Simulation summary

When RbPrS2 [R-3m] is calculated with r2SCAN+rVV10 shifted to the HSE06 gap, the no(589 nm) is 2.31 and the refractive index nc at 589 nm is 2.17.

We ran r2SCAN+rVV10 shifted to the HSE06 gap on C11H16Ag4I4N4 [P2/c] and found that its RI at 589 nm (53° from the c axis) is 1.94, its b-axis refractive index at 589 nm is 1.96 and its 589 nm refractive index along an indicatrix axis inclined at 23° to a is 2.06.